Calculated properties

BaC2 [Cmce] by r²SCAN => calculated band gap 2.00 eV
NiZn2Al [P63/mmc] by r²SCAN => volume 13.6 Å³ per atom
LiAlMo4O8 [F-43m, cubic] by r²SCAN+U => volume 11.5 Å³ per atom
AgCo(SeO3)2 [P21/c, monoclinic] by r²SCAN+U => bulk modulus 77 GPa
La3Th3PaO13 [R3m, rhombohedral] by r²SCAN => formation energy -3.98 eV per atom
HfTiO4 [P21/c, monoclinic], non-spin-polarized by r²SCAN => volume 11.5 Å³ per atom
MgIn2SnO6 [Pna21, orthorhombic] by r²SCAN+rVV10 => magnetic moment 0.00 μB per atom
ScAlZrSe5 [C2/m, monoclinic] by r²SCAN+rVV10 => density 4.60 g/cm³, energy above competing phases 40 meV/atom, cohesive energy 4.91 eV/atom
Al3O4 [P-3] by r²SCAN => magnetic moment 0.00 μB per atom
Mg3Ga2N4 [C2/m, monoclinic] by r²SCAN => magnetic moment 0.00 μB per atom
CoGa2TiO6 [Ibca, orthorhombic] by r²SCAN+U => magnetic moment 0.00 μB per atom
Sc2VTe5 [P-3m1, trigonal] by r²SCAN+rVV10 => volume 28.4 Å³ per atom
Mo3Te5 [P-1, triclinic] by r²SCAN+rVV10 => formation energy -0.27 eV per atom
Cr4Pd [I4/mmm, tetragonal] by r²SCAN+rVV10 => shear modulus 83 GPa, Young's modulus 201 GPa
La2MgTe4 [Fd-3m] by r²SCAN+rVV10 => calculated least direct gap 1.08 eV
NaHgP [P63/mmc, hexagonal] by r²SCAN => shear modulus 18 GPa, Young's modulus 47 GPa
RhTaMoO7 [P21, monoclinic] by r²SCAN+rVV10 => density 7.24 g/cm³, energy above competing phases 52 meV/atom, cohesive energy 6.14 eV/atom
LiCu2VO4 [I-42m] by r²SCAN+U+rVV10 => magnetic moment 0.00 μB per atom
MgAl2O4 [I-42m, tetragonal] by r²SCAN => static dielectric constant 5.2; vs experiment: MgAl2O4 (spinel, Fd-3m): static permittivity = 8 (single crystal, at 1 MHz)
Ge2TcO6 [Pbcn] by HSE => volume 9.7 Å³ per atom
Cu3FeSc3RhO9 [P3m1] by r²SCAN+U => volume 12.2 Å³ per atom
Rb2YSbS4 [R-3m, rhombohedral] by vdW-DF3-opt2 => volume 27.0 Å³ per atom
MgCuZn3 [R-3m, rhombohedral] by r²SCAN => volume 14.8 Å³ per atom
Ta2VO7 [C2/c] by r²SCAN+U+rVV10 (remark: the magnetic order is undecided) => magnetic moment 0.10 μB per atom